Calculated properties

With r2SCAN+rVV10, we obtain for a C atom (in C2H5; bonded to 2 H and C, and to Si of the surface) of reacted ZnEt2 (split into C2H5Zn (on N and Si) and C2H5 (on Si)) on adsorbate-free β-Si3N4(0001) (coverage = 0.67/nm2) (remark: the surface is metastable, as it has a lower form; other products may be lower) a shortest C–H bond length of 1.09 Å, a max. C-H bond distance of 1.10 Å, a d_C-C of 1.53 Å, a length of the C-Si bond to the substrate of 1.86 Å and a vertical offset Δz from the highest non-H atom of the pre-adsorption surface of 1.5 Å.
Calculations on the gas-phase dissociation Br2 → Br + Br (parent molecule: bromine) with B2GP-PLYP-D3(BJ)//ωB97X-D3(BJ) (remark: not checked against measurements) yield a bond dissociation energy at 0 K of 1.80 eV.
With CCSD(T)//ωB97X-D3(BJ), we obtain for the gas-phase dissociation Lu(OH)3 → Lu(OH)2 + OH (remark: not checked against measurements) a bond dissociation energy at 0 K of 5.17 eV.
With DFT-PBEsol, we obtain for the (22-43) twin interface in MoP (WC type) (remark: not checked against measurements) an interfacial work of separation of 3.19 J m⁻².
With PBEsol ΔSCF on r2SCAN+rVV10 geometries, we obtain for a C atom (in C10H18HfNO; bonded to 3 H and N; one of 2 alike) of the adsorbed product of the step O-Hf(C5H5)(NMe2)2* + iPrOH → O-Hf(C5H5)(NMe2)(OiPr)* + HNMe2 (earlier: HfCp(NMe2)3 binds at O-H and loses NMe2 as HNMe2) on (101) surface of α-cristobalite SiO2 with a single-silanol density of 4.9 nm⁻² (coverage = 0.61/nm2) (remark: not checked against measurements; the product may have lower forms) a C 1s core-level shift relative to C bonded to 3 H and one N in gas-phase CpHf(NMe2)3 of 0.07 eV.
With r2SCAN on HSE06 geometries, we obtain for N in an interstitial position paired with N in an interstitial position in baddeleyite-type hafnia (charge +1, spin 1/2, about C1 symmetry, nucleus: O with 1 N at 1.38 Å and 3 Hf at 2.12 to 2.52 Å, 1.38 Å from the atom with the most spin) (remark: this charge is never the stable one) a ¹⁷O CQ of -12.3 MHz and a net spin within the atom's Voronoi cell of 0.114 electrons.
Calculations on wurtzite GaN carrying Be on the cation sublattice at 2.08% site occupancy and O on the anion sublattice at 2.08% site occupancy (unstressed single-domain crystal, disorder represented by a single Ga47BeN47O quasirandom cell) with DFT (LDA) (remark: not checked against measurements) yield an e33 piezoelectric coefficient of 0.84 C/m2, an e31 piezoelectric coefficient of -0.40 C/m2, an e15 piezoelectric coefficient of -0.27 C/m2 and an e31,f of -0.60 C/m2.
With ωB97M-V without VV10//ωB97X-D3(BJ), we obtain for gaseous WO2(OMe) (name: methoxodioxotungsten) (remark: not checked against measurements) a mean static electronic polarizability ⟨α⟩ of 9.30 Å^3.
Calculations on CHF3 adsorbate on a clean TiN(100) substrate (adsorbed as the whole molecule, 0.86 per square nanometre) with r2SCAN+rVV10 (remark: the program warned about an electronic state) yield a sum of the net atomic Bader charges over the adsorbate of -0.05 e and an adsorption-induced work function change of -0.05 eV.
With r2SCAN+rVV10, we obtain for the removal of one surface atom as SiH(g) on silicon (100) surface, initially bare with p(2×2) buckled dimers, with 6.8 × 10¹⁴ H atoms/cm² adsorbed (1.18 nm^2 surface supercell) (remark: not checked against measurements; an upper bound) a lowest removal energy found among the sites, with any ligands supplied by the surface of 6.92 eV.
With r2SCAN on HSE06 geometries, we obtain for a B-on-Si substitution paired with an O-on-C substitution in 4H-silicon carbide (4H polytype, charge 0, spin 1/2, on the hexagonal site of C and the quasi-cubic site of Si, about Cs symmetry, nucleus: Si with 4 C at 1.88 to 1.90 Å, 2.64 Å from the atom with the most spin, mean of 2 alike) a net spin within the atom's Voronoi cell of 0.034 electrons.
Calculations on an In atom (with a share of the trapped electrons; neighbours O at 2.15, 2.25, 2.29 and 2.31 Å; nearest metal Zn at 2.88 Å; 2.98 Å from the defect) at interstitial H (charge -1; as a hydroxyl; nearest metals Zn at 2.3 Å, Ga at 2.3 Å, Ga at 2.5 Å, Ga at 2.6 Å and Zn at 2.9 Å) in amorphous InGaZnO4 with DFT (r2SCAN) (remark: a learned potential made the glass; it may ionize in a larger cell; metals trap two of the electrons, and in HSE06 such forms are almost never as stable as charge +1) yield a sphere-projected s population difference for the same atom (defective minus defect-free) of 0.21.
With ωB97M-V//ωB97X-D3(BJ), we obtain for the gas-phase dissociation RuF2Cl2⁻ → RuFCl2 + F⁻ (remark: not checked against measurements) a D(0 K) of 4.39 eV.
With r2SCAN+rVV10, we obtain for the reaction SiCl4(g) + H* → SiCl3* + HCl(g) (exchange with a surface group; the two bonds swap partners) at a surface Ge atom on Ge(111)-H surface (periodic surface cell, 1.25 nm²) (remark: not checked against measurements) a ΔE‡ (from the adsorbed state) of 2.26 eV, an apparent activation energy (TS relative to the separated reactants) of 2.01 eV, a reverse reaction barrier relative to the adsorbed product state of 1.83 eV and an overall reaction barrier, maximum energy rise from any state to a subsequent state, including product desorption of 2.26 eV.
With harmonic transition-state theory on rev-vdW-DF2, we obtain for Ir(111): cyclo[CCCHCHCHCH]* → cyclo[CCCCHCHCH]* + H* (remark: this method missed its lab check on barriers) a log10(k1/s⁻¹), forward step, T = 200 °C of 2.5, a log10(k1/s⁻¹), forward step, T = 300 °C of 4.3, a log10(k1/s⁻¹), forward step, T = 400 °C of 5.6 and a log10 of the backward rate constant in site⁻¹ s⁻¹ at 300 °C and unit coverages of 8.8.
With PBEsol ΔSCF on r2SCAN+rVV10 geometries, we obtain for a C atom (in CH3; bonded to 3 H, and to 3 Mo of the surface) of reacted AlMe2(OiPr) (split into C4H10AlO (on Mo) and CH3 (on Mo)) on clean Mo(110) surface (coverage = 0.89/nm2) (remark: not checked against measurements; other products may be lower) a ΔBE (C 1s, adsorbate-free surface WF added) vs. C bonded to 3 H and Al in the gas-phase DMAI monomer, AlMe2(OiPr) of -0.53 eV.
With CCSD(T)//ωB97X-D3(BJ), we obtain for the removal of one bromine atom from an isolated SiFBrI2 molecule to leave SiFI2 (remark: not checked against measurements) a bond dissociation energy at 0 K of 3.78 eV.
With B2GP-PLYP-D3(BJ)//ωB97X-D3(BJ), we obtain for gaseous WOBr2 (name: dibromooxotungsten) (remark: not checked against measurements) a VDE (anion) of 2.06 eV.
With DFT (LDA), we obtain for Be-substituted polar orthorhombic Hf0.5Zr0.5O2 with Be on 3.12% of cation sites and 1.56% of the O sites vacant to compensate it (biaxially strained (0%) (001) film, one Zr16Hf15BeO63 special quasi-random supercell, monodomain state, direction 1 the long axis and direction 3 the polar axis, with P measured from fluorite) (remark: not checked against measurements) an e33 piezoelectric coefficient of -1.52 C/m2, an e31 piezoelectric coefficient of -1.02 C/m2, an e32 piezoelectric coefficient of -1.49 C/m2, an e15 piezoelectric coefficient of -0.13 C/m2 and an e24 piezoelectric coefficient of 0.74 C/m2.
With HISS, we obtain for vacant O site near the boundary between non-crystalline Al2O3 and non-crystalline SiO2 (1.7 Å deep in the a-SiO2 layer measured from interface 1, bonded to 2 Si) (remark: one site in one model; not converged with the cell's size; the same calculation in HSE06 missed its lab check) a spacing of the (q/q−1) and (q+1/q) charge transition levels, U_eff = ε(q/q−1) − ε(q+1/q), at q = +1 of -0.61 eV.
With r2SCAN+rVV10, we obtain for the MoSSe/MoSSe bilayer (AbA BcB, bottom layer Se-Mo-S, top layer S-Mo-Se, both read upward) (planes listed from the bottom, A/B/C for anions, vertical displacement field given as D/ε0, positive values point upward, atomic coordinates frozen) (remark: not checked against measurements) a calculated Eg at -2 V/nm of 0.967 eV, a calculated Eg at -1 V/nm of 1.022 eV, a calculated Eg at -0.4 V/nm of 1.031 eV, a calculated Eg at 0 V/nm of 1.010 eV, a calculated Eg at 0.4 V/nm of 0.988 eV and a calculated Eg at 1 V/nm of 0.954 eV.
With harmonic transition-state theory on optB88-vdW//rev-vdW-DF2, we obtain for *CHCHCHCCH + *O → *CHCCHCHC + *OH on Ru(10-11) (remark: the same calculation in rev-vdW-DF2 missed its lab check on barriers) a log10 of the forward rate constant in s⁻¹ at 200 °C, per site at unit coverages of 1.6, a log10 of the forward rate constant in s⁻¹ at 300 °C, per site at unit coverages of 3.6, a log10 of the forward rate constant in s⁻¹ at 400 °C, per site at unit coverages of 5.0 and a log10 of the backward rate constant in site⁻¹ s⁻¹ at 300 °C and unit coverages of 5.1.
Calculations on interstitially incorporated Cu in amorphous Sc2O3 (q = 0 e, averaged over the simulation cells) with DFT (r2SCAN) (remark: a learned potential made the glass; charge or spin leaves the guest in some cells) yield a Bader charge of Cu at the start of migration of 0.30 e, a total magnetisation at the starting point of the migration path of 1 Bohr magnetons, a nearest-neighbour distance of Cu in the initial state of migration of 1.96 Å and a strain energy of the glass in the initial state of migration of 0.92 eV.
Calculations on Si-substituted wurtzite GaN (cation-site fraction 12.5%) with compensating cation vacancies (cation-site fraction 4.17%) (unstressed single-domain crystal, disorder represented by a single Ga40Si6N48 quasirandom cell) with hybrid DFT (HSE06) (remark: not checked against measurements) yield an elastic tensor component C11 of 354 GPa, an elastic tensor component C12 of 126 GPa, an elastic tensor component C13 of 92 GPa, an elastic tensor component C33 of 381 GPa and an elastic tensor component C44 of 98 GPa.
Calculations on an O atom (bonded to 1 Ga and 2 Zn; 2.69 Å from the defect) at an O vacancy holding one H (charge -1; as H on metal; the missing O was bonded to 3 Ga; nearest metals Ga at 1.5 Å, Ga at 1.7 Å, Ga at 2.1 Å, Ga at 3.2 Å and Ga at 3.4 Å) in amorphous Ga-Zn oxide (Ga:Zn = 5:1) with DFT (r2SCAN) (remark: not checked against measurements; a learned potential made the glass; metals trap two of the electrons, and in HSE06 such forms are almost never as stable as charge +1; without the cell's charged background, about 0.2 eV higher per unit of positive charge; with the core hole its sign may differ) yield an O 1s BE shift (initial state only) vs. mean O BE of the defect-free film of -0.36 eV and an initial-state ΔBE(O 1s) vs. the same atom without the defect of 0.42 eV.
Calculations on adsorption structure of HF on bare, non-hydroxylated m-ZrO2(-111) (coverage 0.75 per nm², reacted: split into F (on Zr) and H (on O), 1 F-H bond opened) with ωB97M-V//r2SCAN+rVV10 (remark: not checked against measurements; other products may be lower) yield a reactive adsorption energy from the gas (negative if exothermic) of -2.14 eV.
With r2SCAN-D4/SMD//B3LYP-D4, we obtain for the aqueous cleavage of the Si-N bond of Si(NH2)2F-NHSiH3 (a cluster model of silicon nitride) by water (helped by NH4⁺) (3 additional explicit H₂O, etchant at 1 mol L⁻¹, associative reaction path) (remark: this method missed its lab check) a Gibbs free energy of intermediate 6 (adduct) relative to the separated reactants at 25 °C of -52.8 kJ mol⁻¹, a Gibbs energy of the seventh transition state relative to the separated reactants (Si-N breaks, 25 °C) of -34.8 kJ/mol and a free energy of the product complex with respect to the isolated reactants at 25 °C of -74.6 kJ mol⁻¹.
Calculations on an isolated system of one neutral yttrium atom and one neutral hafnium atom (lowest electronic state found, head-on collision, vs. center-of-mass energy) with scalar-relativistic CCSD(T) (remark: not checked against measurements) yield a distance of closest approach r0 at E = 300 eV of 0.935 Å, a distance of closest approach r0 at E = 1000 eV of 0.693 Å and a distance of closest approach r0 at E = 3000 eV of 0.513 Å.
Calculations on the gas-phase dissociative electron attachment e⁻ + Co(EtCp)H → Co(EtCp)⁻ + H with B2GP-PLYP-D3(BJ)//ωB97X-D3(BJ) (remark: not checked against measurements) yield a thermodynamic threshold energy at 0 K of 1.88 eV.
Calculations on the gas-phase reaction In(NMe2)3 + H2O → In(NMe2)2(OH) + HNMe2 with transition-state theory on CCSD(T)//PBE0-D3(BJ) (remark: not checked against measurements; the saddle lies below the separated products; the reactants first form a complex; the barrier from the reactants' complex may be much higher) yield a base-10 logarithm of the per-molecule reaction rate in s⁻¹ at 200 °C and p(co-reactant) = 100 Pa of 6.6, a base-10 logarithm of the per-molecule reaction rate in s⁻¹ at 300 °C and p(co-reactant) = 100 Pa of 5.9 and a base-10 logarithm of the per-molecule reaction rate in s⁻¹ at 400 °C and p(co-reactant) = 100 Pa of 5.4.
Calculations on the gas-phase ion-pair formation e⁻ + Ti(CH2SiMe3)Cl3 → TiCl3⁻ + CH2SiMe3⁺ (rearranged) + e⁻ with PBE0-D3(BJ)//ωB97X-D3(BJ) (remark: not checked against measurements) yield a thermodynamic threshold energy at 0 K of 6.70 eV.
With r2SCAN+rVV10, we obtain for atomic Cl adsorbed on fluorinated anatase TiO2(101), with 5.2 terminal F and 5.2 bridging F per nm² (adsorbate loading of 0.86 per nm²) (remark: not checked against measurements) a ΔE_ads (negative means binding) of -0.18 eV and a binding energy relative to ½ Cl2 (negative = more stable than ½ Cl2) of 1.13 eV.